Calculations on tetragonal Li₂CaOTe in P4/mmm, No. 123 (on the lattice of Li2CaOSe) with HSE12s yield a calculated band gap of 2.42 eV.

Calculations on hexagonal Ti₄GaC₂As in P6̄m2, No. 187 with r²SCAN yield a density of states within about 0.2 eV of the Fermi level of 0.527 states/eV per atom.